DFT results

La9Pd2Pt4 in P1 / PBE (remark: doubtful: it includes the strain energy of another functional's geometry) / mixing energy relative to La3Pt2 and La3Pd2 in the R-3 structure -2.044 meV per atom